According to hybrid DFT (HSE06), a platinum–oxygen defect pair (Pt<sub>Si</sub>–O<sub>i</sub>) in elemental silicon (charge -1, spin 1/2, about Cs symmetry, nucleus: Si with 4 Si at 2.36 to 2.37 Å, 5.92 Å from the atom with the most spin, mean of 2 alike) (remark: sensitive to the k-mesh) has a spin density integrated over the atom's Voronoi cell of 0.034 electrons, a N<sub>s</sub>↑ − N<sub>s</sub>↓ in the atom's PAW sphere of 0.004 electrons, a N<sub>p</sub>↑ − N<sub>p</sub>↓ in the atom's PAW sphere of 0.012 electrons and a d contribution to the site's PAW-sphere spin magnetisation of 0.001 electrons.

At the PBEsol on r²SCAN+rVV10 geometries level, a (001) slab of ZrO<sub>2</sub> in the polar orthorhombic Pca2_1 phase between the VO<sub>2</sub> faces of shorted SrVO<sub>3</sub>(001) electrodes (8 cation planes thick, cubic perovskite SrVO3 strained to fit the film, abrupt single-domain model, polarization counted from cubic fluorite) (remark: the same calculation in HSE06 missed its lab check; the electrode is strained by up to 6.3%; an electrode reconstructed; sensitive to spin) shows a conduction-band offset from the electrode Fermi level (P away from the interface) of 1.04 eV, an electron Schottky barrier height with polarization pointing toward the interface of 2.11 eV, a p-type SBH (polarization away from the interface) of 2.82 eV and a Φ<sub>p</sub> (P pointing toward the interface) of 1.75 eV.

At the hybrid DFT (HSE06) level, nitrogen-site carbon (CN) in c-boron nitride (charge-state-specific ground-state geometry) (remark: not checked against measurements) shows an E(−1/0) - E<sub>VBM</sub> of 0.99 eV, a pressure coefficient of ε(0/-1) − E<sub>V</sub> of 0 meV/GPa and a linear pressure coefficient of E<sub>CBM</sub> − ε(0/-1) of 3 meV/GPa.

According to PBE0-D3(BJ)//ωB97X-D3(BJ), gaseous LaF2 (name: lanthanum difluoride) (remark: not checked against measurements) has a vertical first electron affinity of 0.90 eV.